Calculations on hexagonal Fe6ZrSiGe5 in P-6m2, #187 with LDA (remark: doubtful: it includes the strain energy of another functional's geometry) yield a ΔE_mix vs. P6/mmm ZrFe6Ge6 and P6/mmm ZrFe6Si6 of -7.803 meV/atom.